First-principles data

In the lab, Bi (phase not stated) shows a mean surface energy of 0.55 J/m² (523 K, approximate value). The (11-20) surface of rhombohedral Bi (R-3m) (9.2 Å film) was studied in SevenNet-0 (machine-learned potential), where its surface formation energy equals 0.20 J m⁻². Within DFT-LDA, a neutral Se vacancy defect (next to 3 Mo) in MoS₂Se₂V (P3m1, trigonal) (relative to the pure elements, supercell of 24 atoms) (remark: doubtful: it includes the strain energy of another functional's geometry) is found to have an energy of formation of 2.89 eV.